DFT results

According to hybrid DFT (HSE06), neutral Li(i) in Ba2SrNBi in P4/mmm, #123 (supercell size: 30 atoms) has a calculated gap between filled and empty levels of 0.000 eV.
At the N12 level, P(O) (next to 3 Ga and 1 Ni) in inverse spinel NiGa2O4 in Imma, #74 (1/16 substitution) (remark: not the ground state) shows a calculated gap between filled and empty levels of 0.067 eV.
At the DFT (LDA) level, Br substituting for Se (next to 4 Zn) in HgZn2SSe2 in Imm2 (1 in 10) shows a calculated gap between filled and empty levels of 0.000 eV.
According to DFT (LDA), a neutral P-on-N antisite in In4NP3 in Pmm2 (32-atom cell) has a calculated gap between filled and empty levels of 0.019 eV.
At the DD-r2SCANH level, neutral V(Ta) in GaTaO4 in Pnc2, #30 (supercell size: 24 atoms) shows a calculated gap between filled and empty levels of 0.000 eV, a net spin moment of the cell of 5 μB and a largest spin moment on one atom of 0.923 μB.
According to DFT-PBEsol, neutral V(Al) in ordered In0.75Al0.25Sb in Pm, #6 (supercell size: 32 atoms) has a calculated gap between filled and empty levels of 0.000 eV.
According to DFT (r2SCAN), In5AlNP5 in P1 has a calculated gap between filled and empty levels of 0.000 eV.
According to HSE06+D3(BJ), neutral V(C) (site 2 of 2) in GeC in P2/m, #10 (supercell size: 32 atoms) (remark: doubtful: the moment doesn't fit the electron count, so bands are partly filled on this k-mesh) has a calculated gap between filled and empty levels of 0.000 eV, a net spin moment of the cell of 1 μB and a largest spin moment on one atom of 0.324 μB.
According to hybrid DFT (HSE06), a neutral P-on-Nb antisite (site 5 of 5) in Nb8AsP7 in P1 (32-atom cell) has a calculated gap between filled and empty levels of 0.000 eV.
According to DFT (LDA), GeSb4Se4 in P-3m1, #164 has a calculated gap between filled and empty levels of 0.000 eV.
At the rVV10 level, Rh substituting for Sb (site 1 of 2) in hexagonal GeSb4Te7 in P-3m1 (1 in 12) shows a calculated gap between filled and empty levels of 0.115 eV.
According to HLE16, Bi(Se) (site 6 of 6) in InSe3 in P1, #1 (doped with 8.33% bismuth) has a calculated gap between filled and empty levels of 0.000 eV.
According to hybrid DFT (HSE06), Co(Se) in beta-InSe in P63/mmc, #194 (doped with 25% cobalt) has a calculated gap between filled and empty levels of 0.000 eV.
According to GW (G0W0@r2SCAN), neutral V(O) (next to 2 Be) in Cs2BeO2 in C2/m, #12 (supercell size: 30 atoms) has a calculated gap between filled and empty levels of 2.291 eV.
According to hybrid DFT (HSE06), neutral V(Br) in Cs2BrClF2 in I4mm, #107 (supercell size: 30 atoms) has a calculated gap between filled and empty levels of 2.796 eV, a net spin moment of the cell of 1 μB and a largest spin moment on one atom of 0.532 μB.
According to vdW-DF2, Ge substituting for P in Sr3Ca3As4P2 in P-62m (1 in 6) has a calculated gap between filled and empty levels of 0.000 eV.